{"compound": "RbAcIn2Br6 (rubidium actinium indium bromide)", "space_group": "R3, no. 146", "system": "Mg_In defect (site 1 of 2), 1/6 substitution", "method": "HSE06", "remark": "doubtful: it includes the strain energy of another functional's geometry", "ΔE_sub [eV]": 0.12}
{"compound": "intermetallic Mn3Fe4", "space_group": "Fmm2, no. 42", "system": "Co_Mn defect (next to 2 Fe and 6 Mn), with 8.33% cobalt", "method": "PBEsol", "remark": "doubtful", "average DOS within approximately ±0.4 eV of the Fermi level [states/eV per atom]": 1.260, "DOS spin polarization near E_F [%]": 39.55, "net spin magnetic moment per cell [Bohr magnetons]": 45.41, "maximum atom-resolved spin moment [Bohr magnetons]": 2.277}
{"compound": "MgAuBiTe3 (magnesium gold bismuth telluride)", "space_group": "P2_1/m, no. 11", "system": "Cd_Mg defect, 1/4 substitution", "method": "HSE06", "ΔE_sub [eV]": 0.86}
{"compound": "NaErCl4 (sodium erbium chloride)", "space_group": "P2/c, no. 13", "method": "PBEsol+SOC", "net magnetization [μ_B/atom]": 0.47}
{"compound": "intermetallic La2Rh2Pd(100) surface", "space_group": "Immm, no. 71", "system": "6.9 Å thick film", "method": "HSE06", "calculated energy band gap [eV]": 0.00}
{"compound": "Cd5S3Se2", "space_group": "Immm", "system": "(100) surface, 5.8 Å film", "method": "PBEsol", "E_surf [J m⁻²]": 0.77}
{"compound": "LaFeSi3 (lanthanum iron silicide)", "space_group": "I4mm, no. 107", "system": "Fe_i^{0} defect, 25-atom supercell", "method": "LDA", "remark": "doubtful: the average over energy may be far from the value at the Fermi level itself, and can even change the other way", "average DOS within approximately ±0.4 eV of the Fermi level [states/eV per atom]": 0.509}
{"compound": "Ga2AlPAs2", "space_group": "Cm", "system": "Se substituting for As, 1 in 10", "method": "PET-OMAD-S+D3(BJ) (machine-learned potential)", "ΔE_sub [eV]": -0.43}
{"compound": "intermetallic LaRuSn3", "space_group": "I4mm, no. 107", "method": "PBEsol", "C33 [GPa]": 130.0, "C44 [GPa]": 22.96, "Poisson's ratio ν_H in the Hill approximation": 0.339, "polycrystalline longitudinal sound velocity [km s⁻¹]": 3.990, "polycrystalline shear wave velocity [km s⁻¹]": 1.971, "θ_D^el [K]": 226.8}
{"compound": "intermetallic WPd4", "space_group": "R-3m, no. 166", "system": "C_i^{0} defect, pure-element reservoirs, 35-atom supercell", "method": "N12", "remark": "doubtful: it includes the strain energy of another functional's geometry", "ΔE_f [eV]": 0.91}
{"compound": "SnGe3S4Se4", "space_group": "P222", "method": "LDA", "electron effective mass m* [m_0]": 0.36}
{"compound": "intermetallic Ti5Mo(001) surface", "space_group": "P-1, no. 2", "system": "13.2 Å thick film", "method": "HSE06", "remark": "doubtful: it includes the strain energy of another functional's geometry", "E_surf [J m⁻²]": 2.07}
{"compound": "YFe4Ge2 (yttrium iron germanide)", "system": "(100)-oriented slab, ≈7 Å thick, Ge → Sn substitution at the outermost Ge sites", "method": "BEEF-vdW", "average DOS within approximately ±0.2 eV of the Fermi level [states/eV per atom]": 0.967, "DOS spin polarization near E_F [%]": -15.67, "maximum atom-resolved spin moment [Bohr magnetons]": 2.045}
{"compound": "ordered Hf0.5Ti2.5N2", "space_group": "P-1, no. 2", "method": "TASK", "average DOS within approximately ±0.4 eV of the Fermi level [states/eV per atom]": 0.478}
{"compound": "Li3PTe2Se2", "space_group": "Pc, no. 7", "method": "SOGGA", "calculated energy band gap [eV]": 1.08}
{"compound": "CaNiSi2", "space_group": "P63/mmc", "system": "(11-20) surface, 3.8 Å film", "method": "HSE06", "remark": "doubtful: it includes the strain energy of another functional's geometry", "E_surf [J m⁻²]": 1.20}
{"compound": "Y2ScGaC2O2", "space_group": "P2/m, no. 10", "method": "SevenNet-0 (machine-learned potential)", "Voigt–Reuss–Hill shear modulus [GPa]": 55.85, "E_VRH [GPa]": 145.6, "maximum zone-centre vibrational frequency of the computational cell [cm⁻¹]": 603.0, "ΔH_mix relative to YScCO (R-3m) and YGaCO (R-3m) [meV per atom]": 24.2, "Poisson's ratio ν_H in the Hill approximation": 0.303, "polycrystalline longitudinal sound velocity [km s⁻¹]": 6.403}
{"compound": "BiTe2Br4", "space_group": "P-1, no. 2", "method": "r2SCAN+D3(BJ)", "volume per atom [A^3/atom]": 35.5}
{"compound": "SiO2 (silicon(IV) oxide)", "space_group": "P1, no. 1", "system": "Se_O defect (site 8 of 8), 1/40 substitution", "experimental value": "undoped SiO2 (quartz, P3121): band gap 9.0 eV (approximate)", "method": "evGW0@r2SCAN", "calculated largest gap near E_F [eV]": 7.942, "calculated energy of the lowest unoccupied state relative to the highest occupied state [eV]": 7.942}
{"compound": "Ag2FeSnSe4 (silver iron tin selenide)", "space_group": "Pmn2_1, no. 31", "method": "TM", "remark": "not the ground state", "net magnetization [μ_B/atom]": 0.50}
{"compound": "intermetallic CaZn3Al", "space_group": "I4mm, no. 107", "system": "In_Zn defect (4-fold site), 1/15 substitution", "method": "r2SCAN+rVV10", "ΔE_sub [eV]": -0.16}
{"compound": "intermetallic Ba6Ag5Ga", "space_group": "C2/m, no. 12", "system": "In_Ag defect (site 3 of 3), 1/10 substitution", "method": "PBEsol", "ΔE_sub [eV]": -0.47}
{"compound": "FrCu3S2 (francium copper sulfide)", "space_group": "P-3m1, no. 164", "method": "r²SCAN", "a [Å]": 5.342, "c-axis length [Å]": 6.880}
{"compound": "1T-tantalum disulphide", "space_group": "P-3m1, no. 164", "system": "Se_Ta defect, 1/9 substitution", "method": "r2SCAN+rVV10", "average DOS within approximately ±0.4 eV of the Fermi level [states/eV per atom]": 0.381}
{"compound": "TaIrSi (tantalum iridium silicide)", "space_group": "Pnma, no. 62", "system": "Pb_Ir defect, 1/8 substitution", "method": "PBEsol", "average DOS within approximately ±0.4 eV of the Fermi level [states/eV per atom]": 0.444}
{"compound": "ScSe", "space_group": "P-6m2", "method": "r2SCAN+rVV10", "average DOS within approximately ±0.2 eV of the Fermi level [states/eV per atom]": 1.357, "mean magnitude of the group velocity on the Fermi surface [10⁵ m/s]": 2.337}
{"compound": "Sn3TeSe3(100) surface", "space_group": "P2_1/m, no. 11", "system": "8.8 Å thick film", "method": "optB86b-vdW", "electron work function [eV]": 5.07}
{"compound": "intermetallic Mn2RhGa", "space_group": "F-43m, no. 216", "system": "Sn_Ga defect, 1/8 substitution", "method": "PBEsol", "remark": "not the ground state", "DOS spin polarization near E_F [%]": -18.27, "maximum atom-resolved spin moment [Bohr magnetons]": 3.218}
{"compound": "CsRbTlSb", "space_group": "Imm2", "system": "(100) surface, 4.6 Å film", "method": "PBEsol", "calculated energy band gap [eV]": 0.81}
{"compound": "ordered Ga0.75Al0.25Sb", "space_group": "Pm, no. 6", "system": "In_Al defect, 1/4 substitution", "method": "evGW@r2SCAN", "calculated largest gap near E_F [eV]": 0.725, "calculated energy of the lowest unoccupied state relative to the highest occupied state [eV]": 0.725}
{"compound": "intermetallic FeCoAl2", "space_group": "I4_1/amd, no. 141", "system": "Ni_Fe defect, with 12.5% nickel", "method": "PBEsol", "a [Å]": 5.661, "c-axis length [Å]": 11.33, "average bond length at the dopant site (8 nearest neighbors) [Å]": 2.474, "relative change in mean atomic volume [%]": -0.077}
{"compound": "intermetallic Ti2Ni3Cu", "space_group": "P-3m1, no. 164", "method": "PET-OMat-S (machine-learned potential)", "volume per atom [A^3/atom]": 12.7}